Computed values

At the G0W0@r2SCAN level, RbK2NaMg6Sn2O12 (C2/m) shows a calculated QP gap at the G0W0 level of 6.15 eV.
According to G0W0@r2SCAN, Hg3Cd4O7HCl (P21/c, monoclinic) has a calculated QP gap at the G0W0 level of 2.41 eV.
At the G0W0@r2SCAN level, HfY2Ca2Si3O13 (P-1, triclinic) shows a calculated QP gap at the G0W0 level of 8.01 eV.
At the G0W0@r2SCAN level, RbTa2SbO8 (P2/c) shows a calculated QP gap at the G0W0 level of 5.03 eV.
According to G0W0@r2SCAN, Y2Zr2O7 (Fd-3m) has a calculated QP gap at the G0W0 level of 4.91 eV.
At the G0W0@r2SCAN level, BaGeO3 (P212121) shows a calculated QP gap at the G0W0 level of 6.46 eV.
At the G0W0@r2SCAN level, RaTe (P63/mmc, hexagonal) shows a calculated QP gap at the G0W0 level of 3.40 eV.
According to G0W0@r2SCAN, WTi6O15 (P21/m, monoclinic) has a calculated QP gap at the G0W0 level of 2.85 eV.